Simulation summary

Ag2Ca4Sr [P21/m] by DFT-HSE06 -> calculated VBM–CBM gap 0.00 eV